Calculated properties

Crystal	Symmetry	System	Theory	Remark	Result	measured
CuLu2Se3Cl	P3m1	-	r2SCAN+rVV10	-	formation enthalpy -1.70 eV/atom	-
ZnCu2Zr	Fm-3m	-	PBE	-	crystal density 7.83 g/cm^3; signed distance to the hull of all other phases (positive above) -22 meV per atom; cohesive energy E_c 3.82 eV/atom; N(E_F) 0.34 per eV per atom	-
FeCsSeF	Ima2	-	r2SCAN	-	highest magnetic moment on any atom 3.17 μB; magnetization 0.00 T; min(E_non-FM) − E_FM -99 meV per magnetic atom	-
CaSc3ZrSi5	P21/m	-	PBE	-	atomic volume 18.9 Å³ per atom	-
TiHg3S2Cl6	P-3m1	-	r2SCAN+rVV10	-	crystal density 4.86 g/cm^3; signed distance to the hull of all other phases (positive above) -8 meV per atom; cohesive energy E_c 2.88 eV/atom	-
SnLi2	P6/mmm	-	r2SCAN	-	atomic volume 18.7 Å³ per atom	-
AgI	Cm	-	HSEsol	-	calculated band gap E_g 1.42 eV	AgI (phase not stated): band gap 2.8 eV (298 K)
Ba2V3O9	P21	-	r2SCAN+U	-	highest magnetic moment on any atom 0.72 μB; magnetization 0.00 T; min(E_non-FM) − E_FM -2 meV per magnetic atom	-
C2N2SBr2	P2_1/m	-	r2SCAN	-	formation enthalpy 0.26 eV/atom	-
Y2Fe2ZnSi3	Amm2	-	r2SCAN	-	bulk modulus K 110 GPa	-
CsCuTiSe3	Cmcm	-	r2SCAN+rVV10	-	net spin moment 0.00 μ_B/atom	-
CuReO4	F-43m	no spin	r2SCAN	-	crystal density 3.37 g/cm^3; cohesive energy E_c 5.20 eV/atom	CuReO4 (phase not stated): density 5.7 g/cm³
TaTi2B6	P6/mmm	-	PBE	-	formation enthalpy -0.95 eV/atom	-
AlLi3	P6_3/mmc	-	PBE	-	net spin moment 0.00 μ_B/atom	-
Al4SiO2N4	R3m	-	HSE06	-	calculated band gap E_g 3.58 eV	-
AlF3	Pm-3m	-	r2SCAN+rVV10	-	crystal density 3.02 g/cm^3; cohesive energy E_c 5.49 eV/atom	AlF3 (R-3c): cohesive energy 2067.5 kJ/mol, or 5.3571 eV per atom (298 K, enthalpy of atomisation at 298.15 K); AlF3 (trigonal, R-3c): density 3.1 g/cm³
CaLi2Ge	Pmmn	-	HSE06	-	crystal density 2.50 g/cm^3; signed distance to the hull of all other phases (positive above) -36 meV per atom	-
HgLiO	R-3m	-	r2SCAN	-	formation enthalpy -1.17 eV/atom	-
HfPS2	P-3m1	-	r2SCAN+rVV10	the crystal is unstable	reaction energy for loss of solid sulfur 0.79 eV per S atom	-
AuPSe	R-3	-	r2SCAN	-	formation enthalpy -0.06 eV/atom	-
D023 Pd3Mn	I4/mmm	-	r2SCAN	-	formation enthalpy -0.36 eV/atom	-
CoV2O5F2	C2/m	-	r2SCAN+U	-	crystal density 4.04 g/cm^3	-
TcMnBa2O6	P-3m1	-	r2SCAN+U	-	formation enthalpy -2.50 eV/atom	-
NiNa3O4	P2/c	-	r2SCAN+U	the magnetic order is undecided	highest magnetic moment on any atom 0.44 μB; magnetization 0.13 T; min(E_non-FM) − E_FM 0.0 meV per magnetic atom	-